{"compound": "Sn2IrLa6", "space_group": "P-62m", "method": "r2SCAN", "field gradient Vzz (Ir) [×10²¹ V/m²]": 18.0, "field gradient's asymmetry (Ir)": 0.07, "quadrupole coupling size (Ir) [MHz]": 355, "highest NQR line (Ir) [MHz]": 178, "field gradient Vzz (Sn) [×10²¹ V/m²]": 2.18, "field gradient's asymmetry (Sn)": 0.47}